h-BN, point defect Be_B, at the measured lattice, charge 0, spin 1/2, about C2v symmetry, nucleus: N with 3 B at 1.44 to 1.47 Å, 4.45 Å from the atom with the most spin / HSE06 / isotropic part of the nitrogen-14 hyperfine tensor: 2.65 MHz / axial part b of the ¹⁴N hyperfine interaction (A∥ = a_iso + 2b): 3.30 MHz / Voronoi atomic spin population ρ: 0.063 electrons / PAW-sphere s spin population of the atom: 0.002 electrons / p-projected spin magnetization within the atom's PAW sphere: 0.045 electrons
In-Zn-O in the amorphous phase (In:Zn at. ratio 1:5), O atom (bonded to 1 In and 3 Zn at 1.93 to 2.23 Å), defect-free, quenched sample 4 / r2SCAN with semicore states (remark: such values missed their lab check; a learned potential made the glass; the sign means little, as η is near 1) / C_Q (e²qQ/h) of ¹⁷O: -2.40 MHz
gas-phase ligand-exchange reaction WO(CH3)3F + Al(CH3)3 → WO(CH3)4 + Al(CH3)2F / transition-state theory with Eckart tunneling on ωB97M-V//ωB97X-D3(BJ) (remark: not checked against measurements; a lower saddle may exist; overstated, as the saddle lies below the reactants) / log10 P_rxn (per collision, T = 100 °C, high-pressure limit): -2.6 / log10 P_rxn (per collision, T = 200 °C, high-pressure limit): -3.3 / log10 P_rxn (per collision, T = 300 °C, high-pressure limit): -3.8 / log10 P_rxn (per collision, T = 400 °C, high-pressure limit): -4.0
wurtzite GaN (P63mc), Cd_Ga–H_i pair, charge 0, atom: N with 1 H at 1.03 Å, 3 Ga at 1.99 to 2.00 Å and 1 Cd at 2.36 Å, 1.0 Å from the defect / HSE06 ΔSCF on r2SCAN geometries (remark: such values missed their lab check) / N 1s XPS chemical shift relative to the defect-free host: 0.93 eV